DFT results

r2SCAN+D3(BJ) predicts that V2Te in P4/nmm has a lowest optical phonon frequency at Γ (imaginary shown as negative) of 24.07 cm⁻¹.
PET-OMat-S (machine-learned potential) gives L12 Ni3Sn in Pm-3m (remark: without LO-TO splitting) a highest optical phonon frequency at Γ of 251 cm⁻¹.
DFT-HSE06 gives Y2AlInO6 in Cm (-1% biaxial strain in the (100) plane) a lowest optical phonon frequency at Γ (imaginary shown as negative) of 89.04 cm⁻¹.
DFT-r2SCAN predicts that LiHTe in Ama2 has an E_form of -0.50 eV atom⁻¹.